Formula & Symmetry & System & Method & Remark & Result & experiment \\
\hline
LaNiPO & P4/nmm & spin-orbit: if heavy & phonons alone in r2SCAN, at 300 K & - & phonon-limited resistivity at 300 K in r2SCAN, with any correction for spin-orbit coupling 59.17 μΩ cm; mean free path of electrons at 300 K in r2SCAN, with any correction for spin-orbit coupling 3.7 nm & - \\
O3 Sr1 Te1 & C2/m & - & HSE & - & formation energy -1.95 eV/atom & - \\
Al2 O5 Si1 & Pbcm & temperature: 300 & Boltzmann equation in PET-MAD, on a structure that the potential relaxed and DFT didn't & - & share of the lattice thermal conductivity that is tunnelling between modes at 300 K by the Boltzmann equation in a learned potential 2.97 %; share of the heat-carrying phonons' scattering that is by four-phonon collisions at 300 K by the Boltzmann equation in a learned potential 5.5 %; free path beyond which half of the heat is carried at 300 K by the Boltzmann equation in a learned potential 60.7 nm; lattice thermal conductivity along a at 300 K by the Boltzmann equation in a learned potential 19.10 W/(m K); lattice thermal conductivity along b at 300 K by the Boltzmann equation in a learned potential 17.18 W/(m K); lattice thermal conductivity along c at 300 K by the Boltzmann equation in a learned potential 32.06 W/(m K) & Al2 O5 Si1 (sillimanite, Pnma): thermal conductivity = 9.1 W/(m K) (dense, approximate) \\
C16 P1 Si15 & I-43m & - & r²SCAN & - & least plasma energy over polarisations 3.14 eV; ratio of the second-greatest to the greatest of the three principal plasma energies 1; share of sunlight that a flat surface absorbs 72 %; transmittance of daylight through a film 10 nm thick 90 %; plasmonic quality −ε1/ε2 at 633 nm 0.00; reflectance at 633 nm 13 % & - \\
N3 Nb2 & Pnma & - & r²SCAN & - & width of the hyperbolic range of photon energy 0.00 eV; chroma C* 1; lightness L* 69; redness a* 0.00; yellowness b* -1; least plasma energy over polarisations 1.66 eV & - \\
Ge4 Li3 Mo1 Nb3 Ru4 & R3m & temperature: 300 & Boltzmann equation in PET-MAD, on a structure that the potential relaxed and DFT didn't & - & mean lattice thermal conductivity at 300 K by the Boltzmann equation in a learned potential 15.73 W/(m K); lattice thermal conductivity in its best direction at 300 K by the Boltzmann equation in a learned potential 17.26 W/(m K); lattice thermal conductivity in its worst direction at 300 K by the Boltzmann equation in a learned potential 12.67 W/(m K); ratio of the best direction's lattice thermal conductivity to the worst's at 300 K by the Boltzmann equation in a learned potential 1.36; mean lattice thermal conductivity with one isotope of each element at 300 K by the Boltzmann equation in a learned potential 16.82 W/(m K); mean width of the phonons, as a share of their frequency, at 300 K by the Boltzmann equation in a learned potential 0.47 % & - \\
Co1 Fe6 Ti1 & I4/mmm & - & r²SCAN & - & largest atomic moment 2.68 μB; magnetisation 1.82 T; size of the spin polarisation at Fermi level 17 % & - \\
(011) Ga4 Hf1 Si1 Ta1 Zn1 surface & Pmm2 & - & r²SCAN & - & surface energy 1.60 J/m2 & - \\
(10-11) C2 Mo1 Tc2 surface & P63/mmc & - & r²SCAN & - & surface energy 3.22 J/m2 & - \\
21R hexagonal perovskite Ba7Ca2Mn5O20 & - & - & r2SCAN+U & - & volume 14.2 Å³/atom & - \\
Al1 Cu3 & I4/mmm & - & r²SCAN & - & volume 12.1 Å³/atom & - \\
Al2 Cs4 Hg3 In2 Te12 Zn1 & C2 & - & r²SCAN & - & formation energy -0.75 eV/atom & - \\
Na2ZnSn4Ge & Cc & (100) surface & r²SCAN & may be polar & surface energy 0.60 J/m2 & - \\
I6 Pd1 Tl4 & P4/mnc & - & HSE06, on the structure from r2SCAN+rVV10 & - & electronic permittivity in HSE06 6.32 & - \\
c-BN & - & temperature: 300, grain: 20 & Boltzmann equation in the hybrid HSE06 & - & mean lattice thermal conductivity at 300 K by the Boltzmann equation in HSE06 971.28 W/(m K); lattice thermal conductivity in its worst direction at 300 K by the Boltzmann equation in HSE06 971.28 W/(m K); ratio of the best direction's lattice thermal conductivity to the worst's at 300 K by the Boltzmann equation in HSE06 1.00; mean width of the phonons, as a share of their frequency, at 300 K by the Boltzmann equation in HSE06 0.04 %; share of the lattice thermal conductivity that is tunnelling between modes at 300 K by the Boltzmann equation in HSE06 0.17 %; mean lattice thermal conductivity in HSE06 at 300 K in grains of 20 nm 69.2 W/(m K) & thermal conductivity = 6 W/(cm K), or 600 W/(m K) (cubic, 300 K) \\
Ca2 Cu1 Ni2 O12 V3 & P21/c & temperature: 300, mass of: Cu, mass: 107.9 & Boltzmann equation in r2SCAN+U, with Cu's mass set to 107.9 & without scattering by spins & mean lattice thermal conductivity at 300 K by the Boltzmann equation in r2SCAN+U, with one element's mass changed 1.89 W/(m K); lattice thermal conductivity in its best direction at 300 K by the Boltzmann equation in r2SCAN+U, with one element's mass changed 2.05 W/(m K); lattice thermal conductivity in its worst direction at 300 K by the Boltzmann equation in r2SCAN+U, with one element's mass changed 1.67 W/(m K); ratio of the best direction's lattice thermal conductivity to the worst's at 300 K by the Boltzmann equation in r2SCAN+U, with one element's mass changed 1.22; mean lattice thermal conductivity with one isotope of each element at 300 K by the Boltzmann equation in r2SCAN+U, with one element's mass changed 1.90 W/(m K); lattice thermal conductivity along a at 300 K by the Boltzmann equation in r2SCAN+U, with one element's mass changed 1.95 W/(m K) & - \\